Calculated properties

DFT-r2SCAN gives NiNbSi (space group P4/nmm, no. 129) a phonon-limited resistivity at 300 K of 23.8 μΩ cm.

r²SCAN+SOC predicts that Al₉Nb₂Ta (space group Fmmm, no. 69) has a density of states within about 0.4 eV of the Fermi level of 0.151 states/eV per atom.